DFT results

At the ωB97M-V//ωB97X-D3(BJ) level, gaseous GeMe2(OMe)2 (name: dimethoxydimethylgermane) shows an energy of the relaxed cation relative to the cation at the neutral geometry of -0.73 eV.